Calculated properties

Crystal; Symmetry; Method; Result; measured
tetragonal ZnO; P4/nmm; rVV10; "density 4.901 g cm⁻³; average nearest-neighbor distance 2.028 Å; unit cell dimension a 4.004 Å; unit-cell edge length c 3.440 Å; average Zn-site bond length (4 nearest neighbors) 2.028 Å"; ZnO (phase not stated): density 5606 kg/m³ (hexagonal)
tetragonal PF5; I4/m; PBE+D3(BJ); "density 2.656 g cm⁻³; average nearest-neighbor distance 1.619 Å; unit cell dimension a 6.577 Å; unit-cell edge length c 3.642 Å; average P-site bond length (6 nearest neighbors) 1.659 Å"; -